First-principles data

Within r²SCAN, CaMgS2 in P4/mmm is found to have a hole mass (harmonic mean over directions) of 0.494 m_e and an energy of mixing from CaS and MgS in the Fm-3m structure of 86.39 meV/atom.